According to r2SCAN, monoclinic AgAu4Zn (C2/m) has a silver 4d occupation number per atom of 9.9, a normalized first moment of the occupied Ag 4d projected density of states about E_F of -4.82 eV, a gold 5d occupation number per atom of 9.8, a normalized first moment of the occupied Au 5d projected density of states about E_F of -4.52 eV, a zinc 3d occupation number per atom of 10 and a normalized first moment of the occupied Zn 3d projected density of states about E_F of -7.74 eV.